Computed values

When AlGeS3 (R-3) is calculated with r2SCAN+rVV10, the total magnetic moment per atom is 0.00 μ_B/atom. We ran r2SCAN on Pd5In2Al (Pbam) and found that its bulk elastic modulus is 152 GPa. When Ba11Ca7B12N24(001) surface (C2/m) is calculated with r2SCAN+rVV10 (remark: may be polar), the surface formation energy is 1.15 J/m². We ran r2SCAN on CsRb3MgF6 (R-3c) and found that its calculated density is 4.03 g/cm3, its energy above the convex hull of competing phases is 45 meV atom⁻¹ and its E_coh is 4.04 eV atom⁻¹. We ran HSE06 on FeNbO4 (Cc) and found that its total magnetic moment per atom is 0.00 μ_B/atom. When Tc2Si (I4/mmm) is calculated with r2SCAN, the bulk elastic modulus is 298 GPa. We ran r2SCAN on CoIrGe2 (Pmn2_1) and found that its calculated density is 11.40 g/cm3, its energy above the convex hull of competing phases is 44 meV atom⁻¹, its E_coh is 5.10 eV atom⁻¹ and its DOS at the Fermi level is 0.33 per eV per atom. We ran r2SCAN on Y3Cu2Al9 (Immm) and found that its shear elastic modulus is 65 GPa and its E-modulus is 157 GPa. We ran r2SCAN on CrTi4N5 (I4/mmm) and found that its ΔEf is -1.71 eV atom⁻¹. We ran r2SCAN on Cs10P2Te3 (Cmmm) and found that its calculated density is 3.93 g/cm3, its energy above the convex hull of competing phases is 25 meV atom⁻¹, its E_coh is 2.24 eV atom⁻¹ and its DOS at the Fermi level is 0.04 per eV per atom. When Cu2GeSeS2 (Imm2) is calculated with HSE06, the total magnetic moment per atom is 0.00 μ_B/atom. When Ba3ZnO4 (I-43d) is calculated with r2SCAN, the bulk elastic modulus is 58 GPa.